WNiAl (Cmmm) by SevenNet-l3i5 (machine-learned potential) (remark: doubtful: it relaxed to a cell whose proportions differ from the given one's by over 8%; without LO-TO splitting) → maximum zone-center phonon frequency (no LO-TO splitting) 320 1/cm
Sc4NiPt3Cu4Sn4 (P-43m), +2% biaxial strain in the (001) plane by r2SCAN (remark: doubtful) → energy relative to the unstrained structure 1.214 meV atom⁻¹